First-principles data

crystal, system, functional, remark, intrinsic coercive field from the path's steepest slope (forward) [MV/cm], intrinsic coercive field from the path's steepest slope (backward) [MV/cm]
Zr-substituted wurtzite AlN (cation-site fraction 6.25%) with compensating cation vacancies (cation-site fraction 2.08%), "(0001)-oriented film at -2% epitaxial strain, biaxial, one Al44Zr3N48 special quasirandom structure, uniform switching through the hexagonal layered (h-BN-type) phase", r2SCAN+rVV10, this method missed its lab check; real films switch at far lower fields, 38.5, 38.6